## orthorhombic B2GdRu2 (Fddd, no. 70)
PBEsol+U+SOC results
magnetic moment per atom: 1.40 Bohr magnetons per atom